Calculated properties

damiaoite (PtIn₂) was studied in DFT (r2SCAN), where its volumetric mass density equals 10.74 g cm⁻³, its cohesive energy equals 4.10 eV per atom and its density of states at the Fermi energy equals 0.366 per eV per atom. In the lab, it shows a density of 10.94 g/cm³ (damiaoite, given as specific gravity).
Li₃BAs₂Se₈ [I4̄] was studied in DFT (r2SCAN), where its volumetric mass density equals 4.11 g cm⁻³ and its cohesive energy equals 3.01 eV per atom.
zinc germanium diarsenide (ZnGeAs₂) [Pm] was studied in rev-vdW-DF2, where its volumetric mass density equals 5.20 g cm⁻³, its energy above the lowest-energy combination of other phases equals 24 meV atom⁻¹ and its density of states at the Fermi energy equals 0.03 per eV per atom. In experiments on ZnGeAs2 (chalcopyrite, I-42d), the density is 5.32 g/cm³.
Within r²SCAN+rVV10, In₂TiBr₆ [P3̄1m] is found to have a volumetric mass density of 4.20 g cm⁻³, an energy above the lowest-energy combination of other phases of 59 meV atom⁻¹ and a cohesive energy of 3.16 eV per atom.
Within DFT (r2SCAN), MnRuSb [F4̄3m] is found to have a volumetric mass density of 8.22 g cm⁻³, an energy above the lowest-energy combination of other phases of 60 meV atom⁻¹, a cohesive energy of 4.20 eV per atom and a density of states at the Fermi energy of 0.50 per eV per atom.
Within DFT (r2SCAN), NpF5 [I4/m] is found to have a volumetric mass density of 5.77 g cm⁻³, an energy above the lowest-energy combination of other phases of 18 meV atom⁻¹ and a cohesive energy of 5.04 eV per atom.
Ni₅B [Cmcm] was studied in DFT (r2SCAN), where its volumetric mass density equals 8.74 g cm⁻³, its energy above the lowest-energy combination of other phases equals 67 meV atom⁻¹, its cohesive energy equals 5.00 eV per atom and its density of states at the Fermi energy equals 0.91 per eV per atom.
RbKMnAl₄O₉ [Cmcm] was studied in r²SCAN+U, where its volumetric mass density equals 3.80 g cm⁻³ and its energy above the lowest-energy combination of other phases equals 11 meV atom⁻¹.
Mg(OH)₂·H₂O [P2₁] was studied in r²SCAN+rVV10, where its volumetric mass density equals 2.17 g cm⁻³, its energy above the lowest-energy combination of other phases equals 31 meV atom⁻¹ and its cohesive energy equals 4.02 eV per atom.
rubidium germyl (RbGeH₃) [R3m] was studied in r²SCAN+rVV10, where its volumetric mass density equals 3.07 g cm⁻³, its energy above the lowest-energy combination of other phases equals 35 meV atom⁻¹ and its cohesive energy equals 2.55 eV per atom.
rutile manganous fluoride [P4₂/mnm] was studied in r²SCAN+U, where its volumetric mass density equals 3.89 g cm⁻³ and its energy above the lowest-energy combination of other phases equals -288 meV atom⁻¹. Experimentally, it has a density of 3.98 g/cm³ (single crystal).
Within r²SCAN+rVV10, CsAuO [Cmcm] is found to have a volumetric mass density of 6.55 g cm⁻³, an energy above the lowest-energy combination of other phases of 56 meV atom⁻¹ and a cohesive energy of 3.35 eV per atom. In the lab, CsAuO (tetragonal, KAgO type, I-4) shows a density of 7.21 g/cm³ (X-ray).
Within DFT (r2SCAN), CsSiI₃ [R3m] is found to have a volumetric mass density of 4.15 g cm⁻³, an energy above the lowest-energy combination of other phases of 129 meV atom⁻¹ and a cohesive energy of 2.63 eV per atom.
Within r²SCAN+rVV10, tetragonal CsAuBr₃ perovskite is found to have a volumetric mass density of 5.69 g cm⁻³, an energy above the lowest-energy combination of other phases of -48 meV atom⁻¹ and a cohesive energy of 2.83 eV per atom.
Within DFT (r2SCAN), Ba₃SrBi₂O₉ [P3̄m1] is found to have a volumetric mass density of 7.07 g cm⁻³, an energy above the lowest-energy combination of other phases of 13 meV atom⁻¹ and a cohesive energy of 4.71 eV per atom.
Within DFT (r2SCAN), Li₄ReO₅ [I4/m] is found to have a volumetric mass density of 5.65 g cm⁻³, an energy above the lowest-energy combination of other phases of 32 meV atom⁻¹, a cohesive energy of 4.88 eV per atom and a density of states at the Fermi energy of 0.10 per eV per atom.